First-principles data

r²SCAN predicts that Na₄MoWO₈ in F4̄3m, #216 ([110] axis strained uniaxially by -1.2%) (remark: doubtful) has an electron effective mass of 8.02 electron masses.

RPBE gives TaNbO₅ in Pmc2₁, #26 (-1.5% isotropic strain within the (010) plane) an electron effective mass of 0.78 electron masses.